Relaxed structures from a DFT study of the reaction O-H* + CoCl2(tmeda) → O-CoCl(tmeda)* + HCl (first ligand exchange; tmeda = tetramethylethylenediamine) on α-cristobalite SiO2(101) with 4.9 single silanols per nm²

They can include metastable forms and reference structures, such as a clean host or a free molecule. Learned potentials proposed many of the starting structures, and made any amorphous part.

A slab (C6ClCoH31N2O64Si32, net moment 1 μB), relaxed in r2SCAN+rVV10 with the first 40 atoms held:
137
Lattice="12.8567 0 0 -2.0524 12.6918 0 0 0 27.5" pbc="T T F"
H 7.08 2.814 6
H 3.353 5.987 6
H -0.375 9.16 6
H 8.755 12.333 6
H 1.73 0.184 6.474
H 10.859 3.357 6.474
H 7.132 6.53 6.474
H 3.405 9.703 6.474
O 5.86 1.102 7.332
O 2.133 4.275 7.332
O 11.262 7.448 7.332
O 7.535 10.621 7.332
Si 6.589 2.542 7.355
Si 2.862 5.715 7.355
Si -0.866 8.888 7.355
Si 8.264 12.061 7.355
Si 2.254 0.295 7.843
O 9.267 0.518 7.773
Si 11.383 3.467 7.843
O 5.539 3.691 7.773
Si 7.656 6.64 7.843
O 1.812 6.864 7.773
Si 3.929 9.813 7.843
O 10.941 10.037 7.773
O 0 2.816 7.898
O 9.129 5.989 7.898
O 5.402 9.162 7.898
O 1.675 12.335 7.898
Si 5.232 0.017 8.345
O 2.383 1.84 8.29
Si 1.505 3.19 8.345
O 11.512 5.013 8.29
Si 10.634 6.363 8.345
O 7.785 8.186 8.29
Si 6.907 9.536 8.345
O 4.058 11.358 8.29
O 7.806 2.577 8.414
O 4.078 5.75 8.414
O 0.351 8.923 8.414
O 9.481 12.096 8.414
Si 9.109 1.723 8.844
Si 10.779 11.238 8.848
O 10.408 2.68 8.861
Si 5.377 4.891 8.854
O 6.68 5.847 8.864
Si 1.646 8.066 8.851
O 2.954 9.013 8.866
O -0.775 12.193 8.864
O 5.274 0.63 9.835
O 1.542 3.828 9.825
O 10.67 7.013 9.819
O 6.901 10.139 9.846
O 8.952 1.15 10.341
O 5.191 4.307 10.35
O 1.396 7.507 10.346
O 10.568 10.666 10.343
O 0.099 2.144 11.231
O 9.185 5.359 11.206
Si 4.634 0.367 11.291
Si 0.885 3.561 11.266
Si 9.998 6.757 11.255
Si 6.27 9.937 11.323
O 1.792 11.643 11.264
O 5.452 8.538 11.351
O 3.596 1.574 11.6
O -0.145 4.754 11.61
O 8.99 7.963 11.61
O 5.311 11.179 11.681
Si 9.421 1.398 11.866
Si 5.666 4.512 11.885
Si 1.915 7.665 11.87
Si 11.092 10.86 11.861
O 3.379 7.008 11.997
O -0.299 10.224 12.038
O 7.146 3.908 12.126
O 10.881 0.761 12.157
O 9.566 2.969 12.221
Si 8.686 4.316 12.345
O 5.774 6.076 12.263
O 2.06 9.213 12.318
O -1.643 12.423 12.256
O 5.77 0.405 12.433
Si 12.439 1.109 12.369
O 2.04 3.56 12.398
O 11.153 6.739 12.386
Si 4.892 7.425 12.391
O 7.471 9.926 12.414
Si 1.235 10.605 12.383
Si 3.368 2.695 12.743
Si -0.384 5.881 12.748
O 8.349 0.686 12.821
O 4.627 3.708 12.835
O 0.885 6.874 12.841
Si 8.8 9.081 12.764
O 10.05 10.105 12.841
Si 5.071 12.29 12.856
O -0.177 1.781 13.844
O 8.895 5.006 13.813
O 1.371 11.312 13.837
O 5.041 7.923 13.919
H 0.747 1.775 14.135
H 9.816 5.052 14.111
H 7.605 11.932 14.146
O 3.028 1.959 14.16
O -0.738 5.152 14.166
H 8.509 7.419 14.212
O 8.657 8.372 14.226
H 3.373 1.063 14.264
H -0.406 4.254 14.278
H 4.404 8.547 14.306
O 4.972 11.681 14.298
H 2.009 10.918 14.462
H 8.362 10.664 15.121
C 8.026 11.698 15.116
H 8.345 0.95 15.231
H 8.879 12.359 15.31
Cl 3.342 9.779 15.799
Co 5.35 10.78 15.831
H 6.55 8.001 15.965
C 8.692 0.638 16.211
N 6.992 11.896 16.16
H 9.571 1.228 16.495
H 4.973 7.823 16.742
H 8.057 9.495 16.777
H 7.896 0.79 16.941
C 6.003 8.131 16.896
N 6.03 9.561 17.279
C 7.436 9.961 17.544
C 7.532 11.463 17.469
H 8.566 11.805 17.59
H 6.46 7.531 17.692
H 4.192 9.429 18.281
H 6.934 11.931 18.252
H 7.764 9.581 18.519
C 5.209 9.744 18.497
H 5.192 10.793 18.791
H 5.624 9.146 19.316

A slab (C6ClCoH31N2O64Si32, net moment 3 μB), relaxed in r2SCAN+rVV10 with the first 40 atoms held:
137
Lattice="12.8567 0 0 -2.0524 12.6918 0 0 0 27.5" pbc="T T F"
H 7.08 2.814 6
H 3.353 5.987 6
H -0.375 9.16 6
H 8.755 12.333 6
H 1.73 0.184 6.474
H 10.859 3.357 6.474
H 7.132 6.53 6.474
H 3.405 9.703 6.474
O 5.86 1.102 7.332
O 2.133 4.275 7.332
O 11.262 7.448 7.332
O 7.535 10.621 7.332
Si 6.589 2.542 7.355
Si 2.862 5.715 7.355
Si -0.866 8.888 7.355
Si 8.264 12.061 7.355
Si 2.254 0.294 7.843
O 9.266 0.518 7.774
Si 11.383 3.467 7.843
O 5.539 3.691 7.774
Si 7.656 6.64 7.843
O 1.812 6.864 7.774
Si 3.929 9.813 7.843
O 10.942 10.037 7.774
O 0 2.816 7.898
O 9.129 5.989 7.898
O 5.402 9.162 7.898
O 1.675 12.335 7.898
Si 5.232 0.017 8.345
O 2.383 1.84 8.29
Si 1.505 3.19 8.345
O 11.512 5.013 8.29
Si 10.634 6.363 8.345
O 7.785 8.186 8.29
Si 6.907 9.536 8.345
O 4.058 11.358 8.29
O 7.806 2.577 8.414
O 4.078 5.75 8.414
O 0.351 8.923 8.414
O 9.48 12.096 8.414
Si 5.38 4.894 8.848
Si 1.647 8.062 8.848
Si 9.1 1.719 8.854
O 10.409 2.668 8.866
O 6.68 5.852 8.862
O 2.953 9.015 8.866
Si 10.782 11.241 8.853
O -0.773 12.195 8.865
O 5.202 0.664 9.82
O 1.566 3.813 9.831
O 10.681 7.009 9.821
O 6.942 10.154 9.839
O 5.215 4.319 10.344
O 1.418 7.455 10.326
O 8.864 1.159 10.352
O 10.607 10.69 10.366
O 0.131 2.119 11.221
O 9.274 5.299 11.216
Si 4.612 0.424 11.303
Si 0.919 3.533 11.276
Si 10.035 6.726 11.264
O 5.469 8.541 11.296
Si 6.295 9.931 11.298
O 1.825 11.674 11.339
O -0.135 4.72 11.595
O 9.006 7.915 11.623
O 5.319 11.164 11.643
O 3.586 1.607 11.702
Si 1.946 7.638 11.843
Si 9.417 1.332 11.864
Si 5.71 4.55 11.867
Si -1.746 10.871 11.895
O 10.888 0.685 11.966
O 3.414 6.99 12.007
O 7.182 3.928 12.107
O -0.278 10.256 12.13
O 5.836 6.119 12.235
O 2.066 9.191 12.235
O 5.854 0.508 12.327
Si 12.4 1.105 12.338
O 9.557 2.891 12.274
O 2.046 3.557 12.431
Si 8.729 4.275 12.357
O 11.203 6.736 12.387
Si 4.92 7.445 12.359
O 7.464 9.88 12.425
Si 1.288 10.602 12.442
O -1.661 12.42 12.354
Si -0.347 5.844 12.733
Si 3.415 2.77 12.828
O 4.659 3.798 12.82
O 0.927 6.838 12.826
Si 8.807 9.044 12.766
O 10.066 10.061 12.841
Si 5.067 12.305 12.771
O 8.432 0.552 12.884
O 12.501 1.88 13.766
O 8.945 4.988 13.814
O 4.94 8.047 13.868
O 1.58 11.142 13.917
H 9.854 4.967 14.143
H 5.699 8.57 14.138
H -0.399 4.198 14.234
O -0.68 5.121 14.16
H 8.593 7.369 14.217
O 8.638 8.333 14.221
H -0.967 8.827 14.232
H 3.776 11.39 14.241
O 4.718 11.628 14.208
O 3.368 2.209 14.336
H 0.022 1.374 14.507
H 2.635 1.668 14.663
H 0.626 8.341 14.838
C -0.41 8.527 15.118
H -0.845 7.602 15.516
H 10.491 10.281 15.517
Co 0.566 11.302 15.46
Cl 1.309 0.372 15.93
N -0.467 9.609 16.121
H 2.74 9.473 16.176
H 3.709 10.935 16.31
C 10.977 9.918 16.421
H 10.459 9.015 16.763
C 2.985 10.31 16.828
H 4.857 0.253 16.999
H 1.03 8.488 17.071
N 1.787 11.116 17.135
H 10.919 10.694 17.182
C 0.252 9.198 17.354
C 2.197 12.402 17.723
H 3.442 9.932 17.751
H 3.363 0.302 17.946
H -0.429 8.676 18.036
C 0.87 10.399 18.048
H 0.092 11.109 18.343
H 2.779 12.243 18.639
H 1.4 10.08 18.955

A slab (C6ClCoH31N2O64Si32, net moment 3 μB), relaxed in r2SCAN+rVV10 with the first 40 atoms held:
137
Lattice="12.8567 0 0 -2.0524 12.6918 0 0 0 27.5" pbc="T T F"
H 7.08 2.814 6
H 3.353 5.987 6
H -0.375 9.16 6
H 8.755 12.333 6
H 1.73 0.184 6.474
H 10.859 3.357 6.474
H 7.132 6.53 6.474
H 3.405 9.703 6.474
O 5.86 1.102 7.332
O 2.133 4.275 7.332
O 11.262 7.448 7.332
O 7.535 10.621 7.332
Si 6.589 2.542 7.355
Si 2.862 5.715 7.355
Si -0.866 8.888 7.355
Si 8.264 12.061 7.355
Si 2.254 0.295 7.843
O 9.267 0.518 7.773
Si 11.383 3.467 7.843
O 5.539 3.691 7.773
Si 7.656 6.64 7.843
O 1.812 6.864 7.773
Si 3.929 9.813 7.843
O 10.941 10.037 7.773
O 0 2.816 7.898
O 9.129 5.989 7.898
O 5.402 9.162 7.898
O 1.675 12.335 7.898
Si 5.232 0.017 8.345
O 2.383 1.84 8.29
Si 1.505 3.19 8.345
O 11.512 5.013 8.29
Si 10.634 6.363 8.345
O 7.785 8.186 8.29
Si 6.907 9.536 8.345
O 4.058 11.358 8.29
O 7.806 2.577 8.414
O 4.078 5.75 8.414
O 0.351 8.923 8.414
O 9.481 12.096 8.414
Si 5.38 4.891 8.848
Si 1.652 8.063 8.849
Si 9.106 1.721 8.853
O 10.407 2.678 8.862
O 6.678 5.851 8.861
O 2.951 9.022 8.863
Si 10.783 11.238 8.855
O -0.777 12.198 8.863
O 5.197 0.692 9.805
O 1.516 3.827 9.828
O 10.652 7.022 9.818
O 6.909 10.178 9.824
O 5.211 4.291 10.336
O 1.475 7.448 10.333
O 8.936 1.157 10.359
O 10.623 10.659 10.359
O 9.148 5.423 11.246
Si 4.539 0.524 11.266
O -0.006 2.25 11.284
Si 0.828 3.64 11.269
Si 9.96 6.823 11.253
O 5.387 8.649 11.321
Si 6.215 10.039 11.273
O 1.687 11.806 11.31
O 5.255 11.3 11.547
O 3.543 1.754 11.597
O -0.164 4.884 11.564
O 8.963 8.054 11.57
Si 9.37 1.419 11.896
Si 5.661 4.59 11.862
Si 1.929 7.735 11.862
Si 11.071 10.918 11.898
O 5.793 6.177 12.113
O 2.044 9.317 12.115
O 10.827 0.8 12.226
O 9.508 2.996 12.222
O 7.119 3.981 12.19
O 3.384 7.121 12.189
O -0.325 10.327 12.231
O -1.699 12.496 12.217
O 5.738 0.585 12.335
Si 12.384 1.173 12.405
O 1.958 3.654 12.425
Si 8.667 4.364 12.382
O 11.11 6.836 12.394
Si 4.934 7.516 12.389
O 7.4 10.041 12.385
Si 1.242 10.688 12.401
Si -0.406 5.991 12.722
Si 8.717 9.169 12.718
Si 4.965 12.368 12.746
Si 3.33 2.857 12.772
O 4.575 3.888 12.827
O 0.849 7.004 12.828
O 9.988 10.163 12.844
O 8.301 0.688 12.862
O -0.205 1.791 13.893
O 8.942 5.028 13.85
O 5.2 8.032 13.909
O 1.573 11.209 13.901
H 9.871 5.027 14.126
O -0.75 5.251 14.137
H 6.131 8.174 14.128
O 8.367 8.43 14.136
H 2.52 11.362 14.067
O 4.631 11.617 14.109
H 0.714 1.762 14.194
O 3.041 2.182 14.215
H -0.295 4.422 14.319
H 8.72 7.541 14.262
H 7.657 12.261 14.469
H 3.787 1.877 14.758
H 7.223 10.738 15.233
C 7.63 11.73 15.417
H 9.342 1.632 15.523
H 4.296 9.45 15.697
H 8.648 11.64 15.814
Co 4.779 12.431 15.781
Cl 5.607 1.533 16.163
H 2.761 10.087 16.299
N 6.776 12.477 16.365
C 9.345 1.158 16.504
C 3.766 9.78 16.589
H 10.37 1.154 16.894
H 6.223 9.856 16.874
H 8.695 1.727 17.167
N 4.462 10.934 17.192
H 3.694 8.953 17.306
C 5.834 10.563 17.608
C 6.729 11.792 17.676
H 7.738 11.506 18
H 2.709 11.771 17.978
C 3.684 11.442 18.332
H 6.338 12.505 18.406
H 5.82 10.051 18.579
H 4.18 12.303 18.778
H 3.559 10.658 19.09
